{"formula": "densified amorphous SiO2", "case": "one Ne atom, at one cell's lowest site, centred 2.8 Å from the nearest atom of the undisturbed glass, closest contact Ne to O 2.83 Å", "xc": "PBE0-D3(BJ) on r²SCAN+rVV10 geometries", "remark": "not checked against measurements; the glass is a bond-switching model", "gas insertion energy E_ins (w.r.t. the free gas, negative for binding) [eV]": -0.03}